DFT results

- gas-phase reaction Ru(allyl)2(CO)2 + H2 → Ru(allyl)H(CO)2 + propene: transition-state theory on CCSD(T)//PBE0-D3(BJ) (remark: not checked against measurements; oxidative addition wasn't searched) log10 k$_{eff}$ (s⁻¹) per molecule at 100 Pa co-reactant pressure and 200 °C -8.3, log10 k$_{eff}$ (s⁻¹) per molecule at 100 Pa co-reactant pressure and 300 °C -6.1, log10 k$_{eff}$ (s⁻¹) per molecule at 100 Pa co-reactant pressure and 400 °C -4.5
- indium phosphide, point defect Mo$_{i}$: DD-RSH-CAM (remark: a lower state may be missing; this method missed its lab check on levels) PL FWHM (300 K, electron capture, initial charge +2) 0.27 eV
- breakup of the adsorbed rhodium complex Rh(cyclo[CCHCHCHCH])(CO)$_{2}$ into surface-bound Rh(CO)$_{2}$ and cyclo[CCHCHCHCH] fragments on RhAl(110) terminated by aluminum and rhodium: optB88-vdW//rev-vdW-DF2 (remark: the same calculation in rev-vdW-DF2 missed its lab check; the barrier may be too low, as DFT didn't follow the whole path) E$_{a}$ from the adsorbed reactant 1.10 eV
- gas-phase dissociative ionization e⁻ + AlCl(NMe3) → Al(NMe3) + Cl⁺ + 2 e⁻: ωB97M-V//ωB97X-D3(BJ) (remark: not checked against measurements) thermochemical onset at 0 K 18.31 eV
- GeH4 adsorbed on 4H-SiC(0001), with one OH on each top Si atom, coverage 1.02 per nm², intact: r²SCAN+rVV10 (remark: an idealized termination) net charge of the adsorbed species by Bader partitioning 0.02 e, shift in the local vacuum level above the surface upon adsorption 0.01 eV
- aluminum nitride, point defect Mn$_{Al}$, isotropic average, +2 charge state, 2 unpaired spins, electron-phonon scattering not included: HSE06 (partly with r²SCAN force constants) + T-matrix and Boltzmann transport (remark: the same calculation in r2SCAN missed its lab check on dopants that give free carriers; the defect's scattering is probably a little low; leaves out scattering by the defect's spin or reorientation) defect density required to reduce the lattice thermal conductivity by 10% at 300 K 9.9e+18 per cm³, defect density required to reduce the lattice thermal conductivity by 50% at 300 K 1.4e+20 per cm³
- isolated neutral S–W atom pair, lowest state found, classical two-body scattering using the repulsive portion of V(R), COM collision energy: scalar-relativistic PBE0 (remark: not checked against measurements) transport cross section at 100 eV 4.04 Å², transport cross section at 300 eV 2.51 Å², transport cross section at 1000 eV 1.33 Å², transport cross section at 3000 eV 0.683 Å²
- germanium, (V$_{Ge}$–F$_{i}$) defect complex, experimental lattice constants, q = +1: DFT-r2SCAN Q_Ge (Bader, single atom at r = 2.3 Å from the defect centre) 0.52 e, Q_Ge (Bader, single atom at r = 2.5 Å from the defect centre) 0.17 e, average partial charge from Bader analysis of 2 germanium atoms 2.6 Å away from the defect center 0.07 e, average partial charge from Bader analysis of 2 germanium atoms 3.7 Å away from the defect center -0.01 e, average partial charge from Bader analysis of 4 germanium atoms 3.8 Å away from the defect center 0.00 e, Q_Ge (Bader, single atom at r = 3.9 Å from the defect centre) 0.02 e
- reaction CH$_{3}$CH(CH$_{2}$)NCHCNC(CH$_{2}$)CH$_{3}$* → CH$_{3}$C(CH$_{2}$)NCCHN* + CH$_{3}$CHCH$_{2}$* on Ni-terminated δ-Ni$_{2}$Si(100) (axes b < a < c): harmonic transition-state theory on optB88-vdW//rev-vdW-DF2 (remark: the same calculation in rev-vdW-DF2 missed its lab check on barriers) log10 k$_{f}$(200 °C) in s⁻¹ 3.1, log10 k$_{f}$(300 °C) in s⁻¹ 5.1, log10 k$_{f}$(400 °C) in s⁻¹ 6.5, log10 of the reverse rate constant in s⁻¹ at 300 °C, per site at unit coverages -0.8
- o-phase Hf$_{0.5}$Zr$_{0.5}$O$_{2}$ MIM stack (TiN(111) electrodes, O excess of 5.6 atoms nm⁻²), O atom (bonded to 1 Al at 2.14 Å, 2 Ti at 2.19 to 2.42 Å and 2 Hf at 2.20 to 2.32 Å; bonded to the added Al; 1.4 Å outside the electrode's outer plane that the polarization points towards) at Al on Ti's site (in the electrode's outer plane that the polarization points towards) in a stack: PBEsol ΔSCF on r²SCAN geometries (remark: atoms' shifts narrowly missed their lab check; one small model of the interface; the oxide has a head-to-head domain wall; the oxide's binding energies are probably too high) E$_{B}$(O 1s) relative to E$_{F}$, calibrated to one measured peak 531.87 eV
- aqueous-phase scission of the silicon–nitrogen bond in Si(CH$_{3}$)(OH)$_{2}$-NHSiH$_{3}$ (a molecular model for SiCN) by the OH⁻ ion, associative pathway, 3 additional explicit waters, etchant concentration 1 mol/L: LC-ωPBE-D3(BJ)/SMD//B3LYP-D4 (remark: this method missed its lab check; the change with temperature is unreliable; ωB97M-V's Si-N barriers are far below those from measured etch rates) log10(k$_{Eyring}$/s⁻¹) per bond at 80 °C with 1 mol/L etchant 0.3
- interstitial H near the interface of amorphous ZrO2 on amorphous Al2O3, 2.2 Å into the amorphous Al2O3 from interface 1, bonded to 1 O at charge +1, bonded to 1 Al at charge -1, Fermi level at the VBM of amorphous ZrO2, against H2 molecules: HISS (remark: one site in one model; the H stays a proton, with its electrons on the stack's own atoms; not checked against measurements) defect formation energy E$_{f}$ for q = 0 1.17 eV
- Ru-for-Mo substitution in a freestanding 2H-phase MoTe$_{2}$ monolayer: dielectric-dependent range-separated hybrid r²SCAN (remark: a charge is only barely stable; such values missed their lab check) ε(+2/+1) − E$_{v}$ 0.05 eV, E$_{c}$ − ε(+2/+1) 1.86 eV, position of the +2/+1 defect transition level relative to E$_{vac}$ -5.35 eV
- Sr/Zr co-substituted wurtzite AlN with cation-site fractions of 8.33% Sr and 8.33% Zr, zero stress, one Al$_{40}$Sr$_{4}$Zr$_{4}$N$_{48}$ special quasirandom structure (SQS): DFT-r2SCAN piezoelectrically stiffened longitudinal sound velocity along the c axis 9.19 km/s
- I scission step SiIOC(CH$_{3}$)(CHC(CH$_{3}$)(O))* → SiOC(CH$_{3}$)(CHC(CH$_{3}$)(O))* + I* on the Si termination of CoSi$_{2}$(111): harmonic transition-state theory on rev-vdW-DF2 (remark: this method missed its lab check on barriers) log10 k$_{f}$(200 °C) in s⁻¹ 6.1, log10 k$_{f}$(300 °C) in s⁻¹ 7.2, log10 k$_{f}$(400 °C) in s⁻¹ 8.0, log10 of the reverse rate constant in s⁻¹ at 300 °C, per site at unit coverages 6.2
- MgSiO$_{3}$ (amorphous), reaction Si-O + HF → Si-F + H-O of one molecule with one Si-O bond, single typical site, bond length 1.7 Å, target Si coordination: 4 O, leaving O coordination: 2 Si and 1 Mg, angles to the bond at O: 110°, 111°: r²SCAN+rVV10 (remark: barely checked against measurements; a learned potential made the glass; other bonds change too; probably about 0.2 eV too low, to judge by coupled cluster on molecules; the search is unsure in glasses with a metal) energy of the activated complex relative to the free gas and the bare glass 1.42 eV, E$_{TS}$ − E(lowest state of the molecule beside the bond) 0.21 eV